monoclinic W3MoTe2Se6 (Pm) was studied in PBE+D3(BJ), where its energy of mixing from W3MoTe8 and W3MoSe8 in the Pm structure equals -7.287 meV/atom.
Within optB86b-vdW, W3MoTe7Se (Pm) (remark: doubtful: it includes the strain energy of another functional's geometry) is found to have an energy of mixing from W3MoTe8 and W3MoSe8 in the Pm structure of 15.43 meV/atom.
monoclinic W3MoTe3Se5 (Pm) was studied in r2SCAN (remark: doubtful: it includes the strain energy of another functional's geometry), where its energy of mixing from W3MoTe8 and W3MoSe8 in the Pm structure equals -10.87 meV/atom.
monoclinic W3MoTe4Se4 (Pm) was studied in r2SCAN (remark: doubtful: it includes the strain energy of another functional's geometry), where its energy of mixing from W3MoTe8 and W3MoSe8 in the Pm structure equals -9.385 meV/atom.